DFT results

Within HSE06-D3(BJ)//r2SCAN+rVV10, the reaction O-H* + O-Hf(C5H5)(NMe2)2* → (O)2Hf(C5H5)(NMe2)* + HNMe2 (later ligand exchange; following O-H* + HfCp(NMe2)3 → O-Hf(C5H5)(NMe2)2* + HNMe2; the grafted Hf is bonded to one O of the surface) on amorphous SiO2 with 4.1 OH per nm² (1.45 nm² cell) (remark: r2SCAN+rVV10 missed its lab check on barriers; one patch of a glass that a learned potential made) is found to have a barrier height of 0.40 eV, a reverse barrier height with respect to the products in their adsorbed state of 0.78 eV and an energetic span of the reaction path, desorption included (largest rise from any state to a later one) of 0.53 eV.
Within r2SCAN meta-GGA, the self-trapped-hole peroxide state (q = +2) in a-In-Ga-Zn-O with In:Ga:Zn = 3:1:1 (on atoms within a few Å of an O site at the top of the valence band, originally bonded to Ga at 1.83 Å, Zn at 2.03 Å, In at 2.10 Å, Fermi level at the conduction band minimum, against the perfect film) (remark: a learned potential made the glass; not checked against measurements, and a related check on crystals missed; one site in one model; the holes would rather be in the valence band) is found to have an E^f (q = +2) of 2.68 eV.
An O atom (bonded to 3 Ga; 2.69 Å from the defect) at interstitial H (charge -1; as H on metal; nearest metals Ga at 1.5 Å, Ga at 2.9 Å, Ga at 2.9 Å, Ga at 3.0 Å and Ga at 3.3 Å) in a-Ga₂O₃ was studied in LAK on r2SCAN geometries (remark: such values missed their lab check; a learned potential made the glass; usually not the lowest form at this charge), where its NQCC C_Q for ¹⁷O equals 6.00 MHz.
Within rev-vdW-DF2, OH on Si-terminated tetragonal MoSi₂(112) is found to have a shortest O-Si distance (adsorbate O, surface Si) of 1.67 angstrom and a d(O–H) in the adsorbate of 0.97 angstrom.
Within r2SCAN meta-GGA, HfO₂ with the monoclinic P21/c structure, Sc acceptors on 18.8% of the cation sublattice, O-site vacancies (4.69%) providing charge compensation (no applied stress, one SQS realization with cell contents Hf₂₆Sc₆O₆₁) (remark: not checked against measurements) is found to have a shortest cell edge in the pseudocubic setting of 5.136 angstrom, a median of the three pseudocubic lattice parameters of 5.159 angstrom and a pseudocubic long-axis length of 5.279 angstrom.
Within a mean-field microkinetic model on RPBE//rev-vdW-DF2 (worse than guessing on published processes), thermal ALD-Ru on Ru(0001) (precursor: Ru(C₆H₆)(TMM), reactant: (CH₃)₂NNH₂) (doses: 10 Pa for 2 s then 100 Pa for 10 s, with 5 s purges, tmm: trimethylenemethane) (remark: this model missed its lab check; the model has no sink for the precursor's carbon, so any that stays limits growth; no growth of Ru, with solid C favoured; that may be false, as this functional puts deposition too far uphill) is found to have a net Ru loading per cycle at T = 100 °C of 0.00 atoms/nm², a net Ru loading per cycle at T = 200 °C of 0.00 atoms/nm² and a net Ru loading per cycle at T = 300 °C of 0.00 atoms/nm².
Within optB88-vdW//rev-vdW-DF2, the loss of one F atom from adsorbed SiHF₂ to the W(110) surface, leaving SiHF* and F* (remark: the same calculation in rev-vdW-DF2 missed its lab check) is found to have an energy barrier for the surface reaction from the adsorbed initial state of 0.31 eV.
An O atom (neighbours Ga at 1.86 Å (which has 4 O), Zn at 1.97 Å (3 O), In at 2.06 Å (5 O); 2.23 Å from the defect) at an O vacancy (charge 0; the missing O was bonded to 2 Ga and 1 Zn; nearest metals In at 2.1 Å, Zn at 2.1 Å, Ga at 2.2 Å, Ga at 2.9 Å and In at 3.2 Å) in a-InGaZnO₄ was studied in r2SCAN meta-GGA (remark: such values missed their lab check; a learned potential made the glass), where its NQCC C_Q for ¹⁷O equals 5.71 MHz and its asymmetry parameter of the nuclear quadrupole interaction equals 0.34.
An O atom (bonded to 3 Ga; 2.51 Å from the defect) at an O vacancy (charge 0; the missing O was bonded to 2 Ga and 1 Zn; nearest metals Ga at 1.6 Å, Ga at 1.8 Å, Zn at 2.5 Å, Ga at 3.0 Å and Ga at 3.3 Å) in amorphous oxide of Ga and Zn in the atomic ratio 5:1 was studied in r2SCAN meta-GGA (remark: not checked against measurements; a learned potential made the glass; with the core hole its sign may differ), where its initial-state O 1s core-level binding energy shift relative to the O average in the defect-free film equals 0.14 eV and its O 1s binding energy shift without final-state effects, relative to the same atom in the absence of the defect equals 0.00 eV.
thermal ALD of Ir on Ir(111) from Ir(Me-amd)(CO)2, then CH3CH2OH (doses: 10 Pa for 2 s then 100 Pa for 10 s, with 5 s purges, Me-amd: N,N'-dimethylacetamidinate) was studied in a mean-field microkinetic model on RPBE//rev-vdW-DF2 (worse than guessing on published processes) (remark: this model missed its lab check; the model has no sink for the precursor's carbon, so any that stays limits growth; no growth of Ir, with solid C favoured; that may be false, as this functional puts deposition too far uphill; not yet steady), where its net Ir loading per cycle at T = 100 °C equals 0.0081 atoms/nm² and its net Ir loading per cycle at T = 400 °C equals 0.095 atoms/nm².
the loss of one Cl atom from adsorbed Al(CH₃)Cl₂ to the Mo(111) surface, leaving Al(CH₃)Cl* and Cl* was studied in RPBE//rev-vdW-DF2, where its energy barrier for the surface reaction from the adsorbed initial state equals 0.35 eV and its transition-state energy referenced to the vapour-phase reactant equals -2.08 eV.
Within r2SCAN meta-GGA, vacancy-mediated migration of Cu in WSi₂ (tungsten silicide) (I4/mmm, #139) (substitutional on the Si site, paired with V_Si) (remark: not checked against measurements; activation energies built on it missed their lab check) is found to have a migration barrier within the (001) plane of 0.65 eV, an upper bound on the barrier to 3D long-range migration, E_m of 1.89 eV and an energy of the highest solute–vacancy exchange transition state above the lowest-energy solute–vacancy pair of 0.65 eV.
Within r2SCAN+rVV10//rev-vdW-DF2, Mo(NH3) adsorbed on Mo/N-terminated β-Mo2N(001) (remark: the same calculation in rev-vdW-DF2 missed its lab check) is found to have a formation energy relative to Mo(s) and NH₃(g) of 0.70 eV.
One Xe atom in glassy phosphosilicate network of composition Si₃₂P₄O₇₄ with 0.125 P atoms per Si (at one supercell's bottleneck, ringed by 11 Si, 1 P and 12 O atoms and centred 2.09 Å from the nearest atom of the empty host, with a closest Xe–O contact of 2.76 Å) was studied in r2SCAN+rVV10 (remark: not checked against measurements; the glass is a bond-switching model), where its gas permeation barrier, taken as the maximum insertion energy along the easiest path through the glass with respect to the free gas equals 2.00 eV, its bottleneck energy of the easiest diffusion path through the glass, relative to the most stable site equals 2.34 eV and its ΔZPE (permeation barrier) equals 0.01 eV.
Within CCSD(T)//ωB97X-D3(BJ), the electron-induced heterolytic cleavage SbO₂Cl → SbOCl⁺ + O⁻ in the gas phase (remark: not checked against measurements) is found to have a 0 K thermochemical threshold energy of 11.01 eV.
Within r2SCAN+rVV10, atomic F adsorbed on TiN(111), with a full layer of O in the places of the next N, and H on one O in three (adsorbate loading of 1.08 per nm²) (remark: an idealized termination; a bond of the surface opens) is found to have a shortest adsorbate–surface F–Ti distance of 1.77 angstrom.
a two-atom system of uncharged In and Sn in free space (lowest state found, E(AB) − E(A) − E(B)) was studied in scalar-relativistic MP2 (remark: not checked against measurements; less sure, as one determinant describes the pair poorly), where its V(r = 0.9 Å) equals 441.6 eV.
Within r2SCAN meta-GGA, the Σ83 (119)[1-10] symmetric tilt grain boundary in rock-salt ZrN (remark: not checked against measurements) is found to have an ideal fracture energy referenced to plain, relaxed crystal surfaces of 1.48 J/m² and a bulk cleavage energy on the grain boundary planes of 3.65 J/m².
Within ωB97X-D3(BJ), the pre-reaction complex of the gas-phase oxidative addition Co(CH₂CHCH₂)(CO)₂ + NH₃ → CoH(CH₂CHCH₂)(NH₂)(CO)₂ (spin multiplicity 1) is found to have a distance between the N and H atoms whose bond is broken in the reaction of 1.01 angstrom, a N-H Mayer bond order (bond broken by the reaction) of 0.98, a Co–N distance (bond formed in the reaction) of 2.15 angstrom, a Co-N Mayer bond order (bond formed by the reaction) of 0.27, a Co–H distance (bond formed in the reaction) of 2.68 angstrom and a Co-H Mayer bond order (bond formed by the reaction) of 0.00.
An In atom (with a share of the trapped electrons; neighbours O at 2.10, 2.19, 2.22 and 2.34 Å; nearest metal In at 2.81 Å; 3.29 Å from the defect) at interstitial H (charge -1; as a hydroxyl; nearest metals In at 2.6 Å, In at 2.7 Å, In at 3.0 Å, In at 3.0 Å and In at 3.1 Å) in a-InGaZnO (In:Ga:Zn = 3:1:2) was studied in LAK ΔSCF on r2SCAN geometries (remark: not checked against measurements; a learned potential made the glass; the structure isn't a minimum in HSE06; it may ionize in a larger cell; metals trap two of the electrons, and in HSE06 such forms are almost never as stable as charge +1; includes a lasting rearrangement of the glass; without the cell's charged background, about 0.2 eV higher per unit of positive charge), where its In 3d core-level shift (CLS) from the mean In binding energy in the pristine film equals -0.79 eV.
Within RPBE on r2SCAN+rVV10 geometries, single Ga atom on freestanding pristine monolayer ZrS₂ in the 1T phase (remark: the same calculation in r2SCAN+rVV10 missed its lab check; may not be converged) is found to have an energy at the top of the pass-through barrier, relative to the atom far from the sheet of 2.06 eV.
Within DFT (PBEsol), the band of the bend of GeH bonded to three Ge (2 modes per cell) at the reacting site before the step Ge-H* + HfCl4 → Ge-Cl* + HfHCl3 on H-terminated Ge(100)-(2×1) (one H per dimer atom) (cell covering 1.3 square nanometres) is found to have an intensity-weighted average harmonic wavenumber of 527 cm^-1.
dissociative electron ionisation of an isolated InH molecule into In⁺, neutral H and 2 outgoing electrons was studied in CCSD(T)//ωB97X-D3(BJ) (remark: not checked against measurements), where its 0 K thermochemical threshold energy equals 8.21 eV.
Within CCSD(T)//ωB97X-D3(BJ), the gas-phase dissociative electron attachment e⁻ + InMe(NHMe) → InMe⁻ + NHMe (remark: not checked against measurements) is found to have a 0 K thermochemical threshold energy of 1.16 eV.